DFT results

With PET-OMat-S (machine-learned potential), we obtain for CaZrBi2 [R-3m] a C44 of 37.72 GPa, a νH of 0.319, an aggregate compressional wave velocity VP of 3.135 km s⁻¹, an aggregate shear-wave velocity VS of 1.618 km s⁻¹ and a ΘD (elastic) of 172.9 K.

With PET-OMAD-S (machine-learned potential), we obtain for Cs2Ba2AsSb [P4mm] a C44 of 1.25 GPa, a νH of 0.373, an aggregate compressional wave velocity VP of 2.059 km s⁻¹, an aggregate shear-wave velocity VS of 0.927 km s⁻¹ and a ΘD (elastic) of 86.13 K.

With PBEsol, we obtain for Mg3Hg3S4Te2 [P3m1] a C44 of 11.02 GPa, a νH of 0.369, an aggregate compressional wave velocity VP of 3.548 km s⁻¹, an aggregate shear-wave velocity VS of 1.614 km s⁻¹ and a ΘD (elastic) of 180.2 K.

With PET-OMAD-S (machine-learned potential), we obtain for LaPtGa3 [I4mm] a C44 of 30.87 GPa, a νH of 0.353, an aggregate compressional wave velocity VP of 3.754 km s⁻¹, an aggregate shear-wave velocity VS of 1.791 km s⁻¹ and a ΘD (elastic) of 222.7 K.